Simulation summary

With ωB97M(2)//PBE0-D3(BJ), we obtain for the gas-phase reaction Se(iBu)2 → SeH(iBu) + Me2C=CH2 (remark: not checked against measurements) a ΔH‡ (298 K), one step of 288.5 kJ mol⁻¹.
Calculations on F at the Σ9 (114)[1-10] symmetric tilt grain boundary in fcc Ir (one solute atom per 1.25 nm²) with DFT (r2SCAN) (remark: only its sign was checked against measurements; the parted cell's thin grains changed as it relaxed) yield a solute-induced change in the work of separation per solute atom in the Rice-Wang model, lowest-energy site on either fracture surface (negative = embrittling) of -3.11 eV and a change in work of separation per unit area (solute at its most stable site on either fracture surface) of -0.40 J/m².
With HSE06 ΔSCF on r²SCAN geometries, we obtain for an oxygen self-interstitial complexed with a zirconium substitutional on indium (O(i)–Zr(In)) in bixbyite In2O3 (charge +1, on the In site with 6 O at 2.13 to 2.23 Å, atom: O with 1 O at 1.48 Å, 1 Zr at 2.14 Å and 2 In at 2.18 to 2.30 Å, bonded to the defect's own O) (remark: such values missed their lab check) a binding-energy shift of the O 1s photoemission peak from its position in the defect-free material of 3.13 eV.
With DD-r²SCAN, we obtain for a vanadium substitutional on silicon in 4H-SiC (k configuration on the Si sublattice, M(q = 0) = 1 μ_B, M(q = -1) = 2 μ_B) (remark: such values missed their lab check) a ΔE_rel at q = 0, initial geometry q = -1 of 0.38 eV, a HR factor, q = 0, starting at the q = -1 geometry of 4.3, an effective harmonic phonon energy of the q = 0 potential energy curve in the 0/-1 configuration coordinate diagram of 82 meV, a ΔE_rel at q = -1, initial geometry q = 0 of 0.38 eV, a HR factor, q = -1, starting at the q = 0 geometry of 4.4 and an effective harmonic phonon energy of the q = -1 potential energy curve in the 0/-1 configuration coordinate diagram of 81 meV.
Calculations on an In atom (bonded to 6 O; 2.53 Å from the defect) at interstitial H (charge -1; as a hydroxyl; nearest metals Zn at 2.4 Å, In at 2.5 Å, Zn at 2.5 Å, Zn at 2.9 Å and Ga at 3.1 Å) in reduced-density amorphous InGaZnO4 (ρ = 4.75 g cm⁻³) with DFT (r2SCAN) (remark: such values missed their lab check, which had only other elements; a learned potential made the glass; metals trap two of the electrons, and in HSE06 such forms are almost never as stable as charge +1) yield a C_Q (e²qQ/h) of ¹¹⁵In of -115 MHz and an asymmetry parameter η of the electric field gradient tensor of 0.67.
With PBE0-D3(BJ)//ωB97X-D3(BJ), we obtain for gaseous AgF2 (name: silver difluoride) (remark: not checked against measurements) an E(neutral) − E(anion) with both at the neutral equilibrium geometry of 4.11 eV, an adiabatic electron affinity Eea of 4.31 eV and an anion VDE of 4.60 eV.
With rev-vdW-DF2, we obtain for the band of the Ge-H stretch of GeH bonded to three Ge (one mode per cell) at the reacting site before the step O-H* + MoO2Cl2 → O-MoO2Cl* + HCl on Ge(100)-2×1 saturated with one OH and one H per dimer (OH groups aligned on one side of the row) (in-plane cell area of 1.3 nm²) a harmonic vibrational frequency of 1977 cm^-1.
Calculations on the aqueous cleavage of the Si-C bond of Si(OH)3-CH2NH2 (a cluster model of a low-k film, as made or after a plasma) by OH⁻ (1 M etchant, 3 more waters treated explicitly, associative channel) with LC-ωPBE-D3(BJ)/SMD//B3LYP-D4 (remark: this method missed its lab check; the change with temperature is unreliable) yield a common logarithm of the transition-state theory (TST) rate per bond per second in 1 molar etchant at 80 °C of -3.9.
Calculations on an isolated pair of neutral Ge and Os atoms (lowest electronic state found, relative to the separate atoms) with scalar-relativistic r²SCAN (remark: not checked against measurements; lacks spin-orbit coupling, which matters here) yield an interaction potential at an internuclear distance of 1.6 Å of 7.570 eV, an interaction potential at an internuclear distance of 1.8 Å of -0.441 eV and an interaction potential at an internuclear distance of 2 Å of -3.409 eV.
Calculations on gaseous Mo(O)Et4 with PBE0-D3(BJ) yield a R(Mo-O), central atom-ligand of 1.667 Å, a shortest Mo-C bond length (center to ligand) of 2.122 Å, a longest Mo-C bond length, centre to ligand of 2.193 Å, a central Mo atomic charge from intrinsic atomic orbitals of 1.39 e and a QTAIM atomic charge q(Mo) at the central atom of 2.02 e.
Calculations on the elementary step MoO2I* + * → MoO2* + I* on Mo3Si(110) with Si termination with harmonic transition-state theory on rev-vdW-DF2 (remark: this method missed its lab check on barriers; the saddle is mainly another motion than the bond's breaking) yield a log10(kf/s⁻¹) at 200 °C of 8.3, a log10(kf/s⁻¹) at 300 °C of 9.1, a log10(kf/s⁻¹) at 400 °C of 9.7 and a log10 of the reverse rate constant in s⁻¹ at 300 °C, per site at unit coverages of 8.7.
With DFT (r2SCAN), we obtain for a Ga atom (bonded to 4 O; 1.94 Å from the defect) at an O vacancy (charge +2; the missing O was bonded to 1 In, 1 Ga and 2 Zn; nearest metals Ga at 1.9 Å, In at 2.4 Å, Zn at 2.4 Å, Zn at 2.9 Å and Zn at 3.0 Å) in amorphous indium gallium zinc oxide with an atomic ratio of In:Ga:Zn = 3:1:2 (remark: such values missed their lab check; a learned potential made the glass; includes a lasting rearrangement of the glass) a NQCC C_Q for Ga-71 of 26.8 MHz and an asymmetry parameter η of the electric field gradient tensor of 0.12.